Calculated properties

With r2SCAN, we obtain for Cu3Au-type TaIr₃ (remark: not checked against measurements) a relative Fermi surface area of closed hole-like pockets of 51 % and a relative Fermi surface area of closed electron-like pockets of 49 %.
With r2SCAN, we obtain for RhBe (space group #221) (remark: not checked against measurements) a relative Fermi surface area of closed hole-like pockets of 99 %.
With r2SCAN, we obtain for Pt2Si (space group I4/mmm) (remark: not checked against measurements) an area fraction of open FS sheets of 52 %, a relative Fermi surface area of closed hole-like pockets of 46 % and a relative Fermi surface area of closed electron-like pockets of 3 %.
Calculations on Re₂C (space group #194) with r2SCAN (remark: not checked against measurements) yield an area fraction of open FS sheets of 57 % and a relative Fermi surface area of closed electron-like pockets of 43 %.
With r2SCAN, we obtain for AlB2-type MgB₂ (remark: not checked against measurements) an area fraction of open FS sheets of 100 %.
With r2SCAN, we obtain for NiAs-type IrSn (remark: not checked against measurements) an area fraction of open FS sheets of 89 % and a relative Fermi surface area of closed electron-like pockets of 11 %.
Calculations on fcc Ir (space group Fm-3m) with r2SCAN (remark: not checked against measurements) yield a relative Fermi surface area of closed electron-like pockets of 81 % and a relative Fermi surface area of closed hole-like pockets of 19 %.
With r2SCAN, we obtain for WAlB (space group #63) (remark: not checked against measurements) an area fraction of open FS sheets of 92 %, a relative Fermi surface area of closed hole-like pockets of 5 % and a relative Fermi surface area of closed electron-like pockets of 3 %.
With r2SCAN, we obtain for VRh₃ (space group #221) (remark: not checked against measurements) a relative Fermi surface area of closed hole-like pockets of 53 % and a relative Fermi surface area of closed electron-like pockets of 48 %.
Calculations on Cu3Au-type PdCu₃ with r2SCAN (remark: not checked against measurements) yield an area fraction of open FS sheets of 94 %, a relative Fermi surface area of closed electron-like pockets of 2 % and a relative Fermi surface area of closed hole-like pockets of 5 %.
With r2SCAN, we obtain for ScNi₂Ga (space group #225) (remark: not checked against measurements) an area fraction of open FS sheets of 98 % and a relative Fermi surface area of closed hole-like pockets of 2 %.
With r2SCAN, we obtain for Ni2VAl (space group Fm-3m) (remark: not checked against measurements; the lattice has imaginary phonons at 295 K in one or more functionals) a relative Fermi surface area of closed electron-like pockets of 40 % and a relative Fermi surface area of closed hole-like pockets of 60 %.